{"compound": "gaseous WSCl2⁻", "system": "doublet, anion of: dichlorosulfidotungsten", "method": "PBE0-D3(BJ)//ωB97X-D3(BJ)", "remark": "a ground state's spin is unsure", "E_elec(S = 3/2) − E_elec(S = 1/2) [eV]": -0.14}
{"compound": "gaseous OsS3⁻", "system": "doublet, anion of: osmium trisulfide", "method": "B2GP-PLYP-D3(BJ)//ωB97X-D3(BJ)", "E_elec(S = 3/2) − E_elec(S = 1/2) [eV]": 0.78}
{"compound": "gaseous Ni(acac)2⁺", "system": "doublet, cation of: bis(acetylacetonato)nickel", "method": "r2SCAN-D4//ωB97X-D3(BJ)", "remark": "a ground state's spin is unsure", "E_elec(S = 3/2) − E_elec(S = 1/2) [eV]": 0.61}
{"compound": "gaseous Hf(NH3)⁺", "system": "doublet, cation of: amminehafnium", "method": "r2SCAN-D4//ωB97X-D3(BJ)", "E_elec(S = 3/2) − E_elec(S = 1/2) [eV]": 0.19}
{"compound": "gaseous RhOCl⁺", "system": "doublet, cation of: chlorooxorhodium", "method": "PBE0-D3(BJ)//ωB97X-D3(BJ)", "remark": "a ground state's spin is unsure", "E_elec(S = 3/2) − E_elec(S = 1/2) [eV]": 0.02}
{"compound": "gaseous MoOCl(OMe)⁻", "system": "doublet, anion of: chloro(methoxo)oxomolybdenum", "method": "PBE0-D3(BJ)//ωB97X-D3(BJ)", "E_elec(S = 3/2) − E_elec(S = 1/2) [eV]": 0.15}
{"compound": "gaseous IrHCl", "system": "name: chlorohydridoiridium", "method": "PBE0-D3(BJ)//ωB97X-D3(BJ)", "E_elec(S = 3/2) − E_elec(S = 1/2) [eV]": 0.25}
{"compound": "gaseous Hf(MeCp)(NMe2)⁻", "system": "doublet, anion of: (dimethylamido)(methylcyclopentadienyl)hafnium", "method": "B2GP-PLYP-D3(BJ)//ωB97X-D3(BJ)", "remark": "spin-contaminated", "E_elec(S = 3/2) − E_elec(S = 1/2) [eV]": 0.55}
{"compound": "gaseous RuH2(CO)⁺", "system": "doublet, rearranged, cation of: carbonyldihydridoruthenium", "method": "ωB97M-V//ωB97X-D3(BJ)", "remark": "a ground state's spin is unsure", "E_elec(S = 3/2) − E_elec(S = 1/2) [eV]": 0.07}
{"compound": "gaseous MoCp(OH)2", "system": "name: (cyclopentadienyl)dihydroxomolybdenum", "method": "r2SCAN-D4//ωB97X-D3(BJ)", "remark": "a ground state's spin is unsure", "E_elec(S = 3/2) − E_elec(S = 1/2) [eV]": -0.07}
{"compound": "gaseous TaOBr⁻", "system": "doublet, anion of: bromooxotantalum", "method": "PBE0-D3(BJ)//ωB97X-D3(BJ)", "E_elec(S = 3/2) − E_elec(S = 1/2) [eV]": 0.13}
{"compound": "gaseous TiHF⁻", "system": "doublet, anion of: fluorohydridotitanium", "method": "B2GP-PLYP-D3(BJ)//ωB97X-D3(BJ)", "remark": "a ground state's spin is unsure", "E_elec(S = 3/2) − E_elec(S = 1/2) [eV]": 0.08}
{"compound": "gaseous WSF2⁻", "system": "doublet, anion of: difluorosulfidotungsten", "method": "B2GP-PLYP-D3(BJ)//ωB97X-D3(BJ)", "E_elec(S = 3/2) − E_elec(S = 1/2) [eV]": 0.39}
{"compound": "gaseous Mo(allyl)(CO)2", "system": "name: (allyl)dicarbonylmolybdenum", "method": "B2GP-PLYP-D3(BJ)//ωB97X-D3(BJ)", "remark": "a ground state's spin is unsure", "E_elec(S = 3/2) − E_elec(S = 1/2) [eV]": 0.36}
{"compound": "gaseous Ru(acac)", "system": "name: (acetylacetonato)ruthenium", "method": "r2SCAN-D4//ωB97X-D3(BJ)", "remark": "a ground state's spin is unsure", "E_elec(S = 3/2) − E_elec(S = 1/2) [eV]": 0.20}
{"compound": "gaseous IrClBr3", "system": "name: tribromochloroiridium", "method": "PBE0-D3(BJ)//ωB97X-D3(BJ)", "remark": "a ground state's spin is unsure", "E_elec(S = 3/2) − E_elec(S = 1/2) [eV]": -0.05}
{"compound": "gaseous TaCl(OEt)", "system": "name: chloro(ethoxo)tantalum", "method": "B2GP-PLYP-D3(BJ)//ωB97X-D3(BJ)", "remark": "a ground state's spin is unsure", "E_elec(S = 3/2) − E_elec(S = 1/2) [eV]": 0.01}
{"compound": "gaseous RuO⁺", "system": "doublet, cation of: ruthenium monoxide", "method": "r2SCAN-D4//ωB97X-D3(BJ)", "remark": "a ground state's spin is unsure", "E_elec(S = 3/2) − E_elec(S = 1/2) [eV]": -0.39}
{"compound": "gaseous IrCp(NH3)⁻", "system": "doublet, rearranged, anion of: ammine(cyclopentadienyl)iridium", "method": "B2GP-PLYP-D3(BJ)//ωB97X-D3(BJ)", "remark": "spin-contaminated", "E_elec(S = 3/2) − E_elec(S = 1/2) [eV]": 0.34}
{"compound": "gaseous Rh(OAc)⁺", "system": "doublet, cation of: (acetato)rhodium", "method": "r2SCAN-D4//ωB97X-D3(BJ)", "E_elec(S = 3/2) − E_elec(S = 1/2) [eV]": 0.31}
{"compound": "gaseous FeI2(CO)3⁺", "system": "doublet, rearranged, cation of: tricarbonyldiiodoiron", "method": "ωB97M-V//ωB97X-D3(BJ)", "remark": "the quartet is spin-contaminated, so the true gap may differ much; a ground state's spin is unsure; spin-contaminated; lacks the spin-orbit correction", "E_elec(S = 3/2) − E_elec(S = 1/2) [eV]": -0.06}
{"compound": "gaseous PtOBr", "system": "name: bromooxoplatinum", "method": "r2SCAN-D4//ωB97X-D3(BJ)", "remark": "a ground state's spin is unsure", "E_elec(S = 3/2) − E_elec(S = 1/2) [eV]": 0.26}
{"compound": "gaseous TaEtCl", "system": "name: chloro(ethyl)tantalum", "method": "PBE0-D3(BJ)//ωB97X-D3(BJ)", "remark": "a ground state's spin is unsure", "E_elec(S = 3/2) − E_elec(S = 1/2) [eV]": -0.05}